Calculated properties

K2TaRuO6 (Fm-3m)
functional: DFT (r2SCAN)
remark: not the ground state
density of electronic states g(E) within roughly 0.4 eV on either side of the Fermi level: 0.180 states/eV per atom
spin polarization ratio near the Fermi energy: 43.57 %
largest on-site spin moment: 1.822 μB

tetragonal Ge2NSc2Y2 (I4/mmm), neutral C_i defect, supercell size: 35 atoms
functional: hybrid DFT (HSE06)
density of electronic states g(E) within roughly 0.4 eV on either side of the Fermi level: 0.381 states/eV per atom

trigonal AlRuZr (P31m), neutral V_Zr defect, supercell size: 27 atoms
functional: DFT (LDA)
density of electronic states g(E) within roughly 0.4 eV on either side of the Fermi level: 0.665 states/eV per atom

PdCu2Al3 (P4/mmm)
functional: DFT-PBEsol
density of electronic states g(E) within roughly 0.4 eV on either side of the Fermi level: 0.226 states/eV per atom